## monoclinic HfO2 (P21/c), interstitial O, charge +1, spin 1/2, about C1 symmetry, nucleus: O with 1 O at 1.38 Å and 3 Hf at 2.17 to 2.77 Å, part of the defect and with the most spin
HSE06 hybrid DFT results
remark: the sign means little, as η is near 1
¹⁷O NQCC: 14.7 MHz
η: 0.97

## β-trisilicon tetranitride, oxygen dopant on a nitrogen site adjacent to a magnesium dopant on a silicon site, charge 0, spin 1/2, on the N site with 3 Si at a mean 1.74 Å, about C1 symmetry, nucleus: Mg with 3 N at 1.91 to 2.00 Å and 1 O at 1.96 Å, part of the defect, 2.0 Å from the atom with the most spin
r²SCAN on HSE06 geometries results
remark: the isotropic part lacks core polarization
²⁵Mg Fermi contact term a$_{iso}$: 2.94 MHz
dipolar hyperfine constant b(²⁵Mg) with A∥ = a + 2b: -0.15 MHz